Calculated properties

Task: estimate the LAK ΔSCF on r2SCAN geometries result for a hydroxyl's O at interstitial H (charge -1; with two electrons trapped on metals) in non-crystalline Ga-Zn oxide of metal composition Ga:Zn = 5:1 (remark: a learned potential made the glass; some sites may ionize in a larger cell; some sites include a lasting rearrangement of the glass; most sites are probably less stable than at charge +1).
Answer: 1σ spread of the O 1s core-level binding-energy shift over 8 sites 0.74 eV

Q: What does DFT-HSE06 give for W_Si in 4H-SiC in P63mc (lowest-energy structure taken separately for each charge) (remark: not checked against measurements)?
A: The lowest principal value of the elastic dipole tensor for q = +2, E_F = E_VBM (positive = expansive) is -1.4 eV, the middle principal elastic dipole moment at charge +2, Fermi level at VBM (sign convention: positive expands the crystal) is 12.5 eV and the largest elastic dipole eigenvalue at charge +2, Fermi energy at the valence-band maximum (positive if the lattice expands) is 12.5 eV.